Task: estimate the r²SCAN on r²SCAN+rVV10 geometries result for the adsorbed product of the step O-H* + MoOCl4 → O-MoCl4(OH)* on α-cristobalite SiO₂(101) surface with 4.9 single silanol groups per nm² (adsorbate coverage of 0.61 per nm²) (remark: the product may have lower forms).
Answer: adsorption-induced vacuum level shift ΔE_vac (relative to the surface without adsorbate) 0.22 eV

Q: What does r²SCAN on r²SCAN+rVV10 geometries give for the adsorbed product of the step O-H* + Ir(acac)3 → O-Ir(acac)2* + Hacac on hydroxylated alpha-phase Al₂O₃ (0001) with 15.3 × 10¹⁴ bridging OH groups per cm² (adsorbate coverage of 0.73 per nm²) (remark: the product may have lower forms)?
A: The adsorption-induced vacuum level shift ΔE_vac (relative to the surface without adsorbate) is 0.16 eV.

Task: estimate the r²SCAN on r²SCAN+rVV10 geometries result for the adsorbed product of the step Si-H* + SiPh(OMe)3 → Si-SiPh(OMe)2* + MeOH on H–Si(100)(2×1) with one Si–H bond per dimer atom (adsorbate coverage of 0.85 per nm²) (remark: the product may have lower forms).
Answer: adsorption-induced vacuum level shift ΔE_vac (relative to the surface without adsorbate) -0.35 eV

Q: What does r²SCAN on r²SCAN+rVV10 geometries give for intact adsorbed hexafluoroacetylacetone (enol) on amorphous HfO₂ bearing 6.7 OH groups per square nanometer (adsorbate coverage of 0.84 per nm²) (remark: one small patch, and a learned potential made the glass; at best metastable, as a reacted form is lower; a bond of the surface opens)?
A: The adsorption-induced vacuum level shift ΔE_vac (relative to the surface without adsorbate) is 0.19 eV.

Task: estimate the r²SCAN on r²SCAN+rVV10 geometries result for the adsorbed product of the step O-H* + MoO2Cl2 → O-MoO2Cl* + HCl on amorphous InGaZnO4 with 6.9 OH per nm² (coverage 0.86 per nm²) (remark: one small patch, and a learned potential made the glass; the surface is metastable, as it has a lower form; the product may have lower forms).
Answer: adsorption-induced vacuum level shift ΔE_vac (relative to the surface without adsorbate) 0.09 eV